{"compound": "Ge dangling bond backed by two Si and one Ge near the interface of SiO2 on relaxed Si0.5Ge0.5(001)", "system": "0.5 Å into the Si0.5Ge0.5 from interface 2, total charge 0, reaction: Ge-H + H2O → Ge-OH + H2", "method": "r²SCAN + harmonic transition-state theory", "remark": "one path at one site in one model; only H's modes are counted; no tunnelling; not checked against measurements", "kinetic isotope effect on the forward rate, hydrogen over deuterium (at 125 °C)": 4.2, "kinetic isotope effect on the forward rate, hydrogen over deuterium (at 400 °C)": 2.6}
{"compound": "Si DB with Si_2O backbonding near the HfO2/Si(001) interface", "system": "0.6 Å into the Si from interface 2, the lower (001) face of Si against HfO2, total charge 0, reaction: Si-H + H2O → Si-OH + H2", "method": "r²SCAN + harmonic transition-state theory", "remark": "one path at one site in one model; only H's modes are counted; no tunnelling; not checked against measurements", "kinetic isotope effect on the forward rate, hydrogen over deuterium (at 125 °C)": 3.4, "kinetic isotope effect on the forward rate, hydrogen over deuterium (at 400 °C)": 2.3, "kinetic isotope effect on the reverse rate, hydrogen over deuterium (at 125 °C)": 1.6, "kinetic isotope effect on the reverse rate, hydrogen over deuterium (at 400 °C)": 1.8}
{"compound": "Ge dangling bond with three Ge back-bonds in the near-interface region of Ge(001) covered by HfO2", "system": "0.6 Å into the Ge from interface 1, the upper (001) face of Ge against HfO2, total charge 0, reaction: Ge-H → bare Ge + H in a nearby bond", "method": "r²SCAN + harmonic transition-state theory", "remark": "one path at one site in one model; a route with other bond changes is lower; only H's modes are counted; no tunnelling; not checked against measurements", "kinetic isotope effect on the forward rate, hydrogen over deuterium (at 125 °C)": 2.1, "kinetic isotope effect on the forward rate, hydrogen over deuterium (at 400 °C)": 1.7, "kinetic isotope effect on the reverse rate, hydrogen over deuterium (at 125 °C)": 1.7, "kinetic isotope effect on the reverse rate, hydrogen over deuterium (at 400 °C)": 1.5}
{"compound": "Ga3≡N• dangling bond near the SiO2/polar Al0.25Ga0.75N interfaces", "system": "1.0 Å into the Al0.25Ga0.75N from interface 2, the N face, (000-1), of Al0.25Ga0.75N against SiO2, total charge 0, reaction: N-H + H′2 → N-H′ + HH′", "method": "r²SCAN + harmonic transition-state theory", "remark": "one path at one site in one model; only H's modes are counted; no tunnelling; not checked against measurements", "kinetic isotope effect on the forward rate, hydrogen over deuterium (at 125 °C)": 1.9, "kinetic isotope effect on the forward rate, hydrogen over deuterium (at 400 °C)": 2.1, "kinetic isotope effect on the reverse rate, hydrogen over deuterium (at 125 °C)": 1.9, "kinetic isotope effect on the reverse rate, hydrogen over deuterium (at 400 °C)": 2.1}
{"compound": "a Ge dangling bond (backed by two O and one Ge) near the interface of GeO2 on Ge(001) (model 2)", "system": "1.1 Å into the amorphous GeO2 from interface 1, total charge 0, reaction: Ge-H + HF → Ge-F + H2", "method": "r²SCAN + harmonic transition-state theory", "remark": "one path at one site in one model; only H's modes are counted; no tunnelling; not checked against measurements", "kinetic isotope effect on the forward rate, hydrogen over deuterium (at 125 °C)": 3.5, "kinetic isotope effect on the forward rate, hydrogen over deuterium (at 400 °C)": 2.3, "kinetic isotope effect on the reverse rate, hydrogen over deuterium (at 125 °C)": 2.5, "kinetic isotope effect on the reverse rate, hydrogen over deuterium (at 400 °C)": 2.1}